Computed values

Calculations on Cs2BaCdAs2 [I4mm] with PBEsol (remark: doubtful: two programs disagree under PBEsol) yield a hole mass (harmonic mean over directions) of 3.945 m_e.

Calculations on Br₂CSe₄ [Pna2₁] (+1.5% [010] uniaxial strain, lateral dimensions fixed) with rVV10 (remark: doubtful: it relaxed to a cell whose proportions differ from the given one's by over 8%) yield a hole mass (harmonic mean over directions) of 2.961 m_e, an energy relative to the unstrained cell of 0.339 meV/atom and a uniaxial stress, positive in tension of 0.261 GPa.

With PBEsol, we obtain for CaCdMg₂SeTe₃ [P1] a hole mass (harmonic mean over directions) of 0.397 m_e and an energy relative to the Immm order of 2.088 meV/atom.

Calculations on Al₄As₄B₃P₃ [R3m] with AK13 yield a hole mass (harmonic mean over directions) of 0.356 m_e.

Calculations on BaO₈SrW₂ [I4̄] with GAM (remark: doubtful) yield a hole mass (harmonic mean over directions) of 3.232 m_e.

With r²SCAN, we obtain for Be₂Se₂Te₃Zn₃ [R3m] a hole mass (harmonic mean over directions) of 0.314 m_e.

Calculations on O₉Si₄Sn [C2] (under 3 GPa) with MGGAC (remark: doubtful) yield a hole mass (harmonic mean over directions) of 2.472 m_e.

Calculations on CdI₃ [C2] (under biaxial strain of +0.8% in the (100) plane) with r²SCAN yield a hole mass (harmonic mean over directions) of 1.537 m_e, a median energy of the optical transitions of 5.336 eV, an energy relative to the unstrained cell of 0.040 meV/atom and a mean in-plane stress, positive in tension of 0.103 GPa.

Calculations on Ag₂Bi₂O₄Se₂Zr [I4/mmm] with BEEF-vdW (remark: doubtful) yield a hole mass (harmonic mean over directions) of 0.693 m_e.

Calculations on ordered Si₀.₃₇₅Ge₀.₆₂₅O₂ [P1] (under 6 GPa) with TPSS yield a hole mass (harmonic mean over directions) of 3.733 m_e.

Calculations on ZnGa2GeO6 [R3] with TASK yield a hole mass (harmonic mean over directions) of 1.944 m_e.

Calculations on O₆SeY₂ [I4̄2m] (under biaxial strain of -1% in the (110) plane) with r²SCAN (remark: doubtful) yield a hole mass (harmonic mean over directions) of 1.821 m_e.

With GLLB-SC, we obtain for BiCa₂NbO₆ [C2/m] (-3% [010] uniaxial strain) a hole mass (harmonic mean over directions) of 0.627 m_e.

With r²SCAN, we obtain for Ag₃AsSe₃ [R3c] (under biaxial strain of +1.5% in the (0001) plane, other dimensions fixed) a hole mass (harmonic mean over directions) of 0.513 m_e.

Calculations on C₃H₅P₃O₈ [Cmc2₁] with r²SCAN+D3(BJ) yield a hole mass (harmonic mean over directions) of 2.625 m_e.

Calculations on lithium metaarsenite [P4/nmm] with LDA (remark: doubtful) yield a hole mass (harmonic mean over directions) of 0.313 m_e.

With PBEsol+D3(BJ), we obtain for ordered GaSe₀.₇₅S₀.₂₅ [Cm] a hole mass (harmonic mean over directions) of 0.293 m_e.

Calculations on bismuth telluride [P3̄m1] (under biaxial strain of -2% in the (0001) plane) with rev-vdW-DF2 yield a hole mass (harmonic mean over directions) of 0.229 m_e, an energy relative to the unstrained cell of 6.431 meV/atom and a mean in-plane stress, positive in tension of -1.310 GPa. In experiments on unstrained Bi2Te3 (R-3m), the hole mass is 0.21 m_e (300 K).

With MVS, we obtain for hafnium molybdate [P3̄m1] a hole mass (harmonic mean over directions) of 4.343 m_e.

With vdW-DF, we obtain for CaO₅S₂ [C2/c] a hole mass (harmonic mean over directions) of 4.989 m_e.

Calculations on spinel cadmium indate (under 4 GPa) with HLE17 (remark: doubtful) yield a hole mass (harmonic mean over directions) of 2.865 m_e.

Calculations on C₆H₆In₂F₂O₄ [P1̄] (under 2 GPa) with rVV10 (remark: doubtful) yield a hole mass (harmonic mean over directions) of 2.222 m_e.

Calculations on CuO₆Y₃ [P1̄] with PBEsol (remark: doubtful) yield a hole mass (harmonic mean over directions) of 1.365 m_e.

Calculations on MgCd3Te4 [I-42m] (-0.75% biaxial strain in the (110) plane) with r²SCAN yield a hole mass (harmonic mean over directions) of 0.294 m_e, an energy relative to the unstrained cell of 0.912 meV/atom and a mean in-plane stress, positive in tension of -0.478 GPa.

Calculations on TiGeO4 [I41/amd] (on the lattice of ZrGeO4) with PBEsol yield a hole mass (harmonic mean over directions) of 2.474 m_e, a shear modulus (Hill average) of 50.38 GPa, a Young's modulus (Hill average) of 130.4 GPa, an elastic constant C11 of 156.8 GPa and an elastic constant C12 of 23.78 GPa.

With rVV10, we obtain for C₇H₁₁NO₄ [P2₁] (remark: doubtful) a hole mass (harmonic mean over directions) of 4.675 m_e.

Calculations on C8H4As2 [P21/c] with rVV10 yield a hole mass (harmonic mean over directions) of 1.096 m_e.

Calculations on Al₂Ba₂O₅ [P4/mmm] (under 20 GPa) with HSE06 (remark: doubtful) yield a hole mass (harmonic mean over directions) of 0.940 m_e.

With GFN1-xTB (tight binding), we obtain for AlAs₂B₅N₄ [R3] a hole mass (harmonic mean over directions) of 0.650 m_e, a shear modulus (Hill average) of 111.6 GPa, a Young's modulus (Hill average) of 274.7 GPa, an elastic constant C11 of 461.3 GPa and an elastic constant C12 of 112.2 GPa.

With r²SCAN+D4, we obtain for C2HCl5 [Pnma] (+2.4% uniaxial strain along [001]) a hole mass (harmonic mean over directions) of 4.006 m_e.

Calculations on K₂SSe₃SrZn₂ [P1] (ordered P1 structure with 44% unlike-atom pairs) with PBEsol (remark: doubtful: it relaxed to a cell whose proportions differ from the given one's by over 8%) yield a hole mass (harmonic mean over directions) of 0.740 m_e and an energy relative to the Cm order of -5.868 meV/atom.

Calculations on Al₂As₄Ra₂Sr [C2/m] with r²SCAN (remark: doubtful) yield a hole mass (harmonic mean over directions) of 0.630 m_e.